{"formula": "hafnium tungsten oxide (HfWO5)", "sg": "Pmn2_1", "xc": "PET-MAD-S 1.6 (machine-learned potential)", "lowest zone-center optical phonon frequency (negative if imaginary) [cm^-1]": -52.30}